{"formula": "ordered CdI1.5Cl0.5", "sg": "#166", "case": "2D sheet, 1 layer", "xc": "PBE+D3(BJ)", "formation energy [eV per atom]": -0.88}
{"formula": "YNbO4", "sg": "P2/c", "xc": "DFT (r2SCAN)", "remark": "doubtful: it includes the strain energy of another functional's geometry", "formation energy [eV per atom]": -3.52}
{"formula": "ordered Cs1.5Rb0.5Se3", "sg": "#8", "xc": "DFT (PBE)", "formation energy [eV per atom]": -0.83}
{"formula": "ordered ZnS0.5Te0.5", "sg": "#160", "xc": "PET-OMAD-S (machine-learned potential)", "formation energy [eV per atom]": -0.54}
{"formula": "MoVTi2N2", "sg": "#44", "xc": "PET-OMAD-S (machine-learned potential)", "formation energy [eV per atom]": -1.11}
{"formula": "ordered Sn0.5Ge0.5", "sg": "#166", "xc": "PET-OMat-S (machine-learned potential)", "formation energy [eV per atom]": 0.03}
{"formula": "TaLaN2F2", "sg": "#36", "xc": "DFT (PBE)", "formation energy [eV per atom]": -2.19}
{"formula": "PbHfSi4N8", "sg": "#160", "xc": "DFT (LDA)", "remark": "doubtful: it includes the strain energy of another functional's geometry", "formation energy [eV per atom]": -1.02}
{"formula": "TiZrHfN3", "sg": "#156", "xc": "DFT (PBEsol)", "formation energy [eV per atom]": -1.88}
{"formula": "MoWO6", "sg": "P4mm", "xc": "RPBE", "remark": "doubtful: it relaxed to a cell whose proportions differ from the given one's by over 8%", "formation energy [eV per atom]": -1.97}
{"formula": "ordered SnSi1.5Ge1.5C", "sg": "#160", "xc": "DFT (PBEsol)", "formation energy [eV per atom]": 0.47}
{"formula": "Sn2AuCu2Ag", "sg": "#107", "xc": "DFT (PBE)", "formation energy [eV per atom]": -0.03}
{"formula": "GeSb2STe3", "sg": "R3m", "case": "sheet, 1 layer", "xc": "rev-vdW-DF2", "formation energy [eV per atom]": -0.09}
{"formula": "FeB-type hafnium monosilicide", "xc": "DFT (PBE)", "formation energy [eV per atom]": -0.81, "measured": "formation enthalpy -142.26 kJ/mol"}
{"formula": "ordered Mg0.5Cd0.5I2", "sg": "#11", "xc": "revPBE+D3", "formation energy [eV per atom]": -1.14}
{"formula": "ordered InTe0.5Se0.5", "sg": "#160", "xc": "rev-vdW-DF2", "formation energy [eV per atom]": -0.39}